First-principles data

compound	symmetry	case	method	remark	result
TaV2C2	Cmc21	-	r²SCAN	-	reflectance (589 nm) 56.80 %; index of refraction at 589 nm 3.246; optical constant k at λ = 589 nm 3.468; index of refraction at 193 nm 2.201; optical constant k at λ = 193 nm 2.414
Pt3AgRh4	P2/m	-	WC	-	mean density of states in a window of roughly ±0.2 eV centred on EF 1.451 states/eV per atom
CdZr3O	Cmcm	-	MACE-MPA-0 (machine-learned potential)	-	volume per atom 18 A^3/atom
PtPdSi2	R3m	-	PET-OMat-S (machine-learned potential)	-	modulus of rigidity (Hill average) 18.94 GPa; E_VRH 54.42 GPa; E − E(Fm-3m) -58.37 meV per atom; ν (Hill average) 0.436
WMo2Se6	P-6m2	(0001) biaxial strain, ε∥ = +3%, ε⊥ = 0	PET-OMAD-S+D3(BJ) (machine-learned potential)	-	E_strained − E_unstrained 25.02 meV per atom; direction-averaged in-plane stress σip (positive for tension) 6.509 GPa
thallous nitrite (TlNO2)	P3121	-	r²SCAN	-	electron band mass 1.05 mₑ
magnesium carbodiimide (MgCN2)	R-3m	ε_[0001] = -1%, uniaxial	GW (G0W0 from PBE)	-	calculated bandgap 6.2 eV
K5AgO2Se	P4/mmm	in the K5AgO2Po lattice	HSE06	-	mean nearest-neighbour distance 2.590 Å; average of the 12 shortest interatomic distances from the Se site 3.655 Å
tetraiodomethane (CI4)	I-42m	-	TASK	-	electron band mass 1.12 mₑ
C3H6O	P21/c	pressure: 6 GPa	HSE06+D3(BJ)	doubtful	harmonic mean of the directional hole effective masses 3.635 mₑ
SrCu2SnSb2	P-3m1	-	r2SCAN+SOC	-	volume per atom 25 A^3/atom
Nb15Co	Cmmm	ε_[010] = -0.8%, uniaxial	PBEsol	-	volume per atom 17 A^3/atom
Au5In2Bi2	P-3m1	-	WC	doubtful: it includes the strain energy of another functional's geometry	formation energy per atom -0.1 eV atom⁻¹
Sr2FeIr4Ge3	P-4m2	ε_[110] = -0.75%, uniaxial	PBEsol	-	volume per atom 18 A^3/atom
HfZr2S3Te3	Cm	-	TM	-	mean density of states in a window of roughly ±0.2 eV centred on EF 0.167 states/eV per atom
Co6PtGe4	P3m1	under biaxial strain of -3% in the (0001) plane	HSE06	doubtful: the cell isn't fully relaxed	volume per atom 14 A^3/atom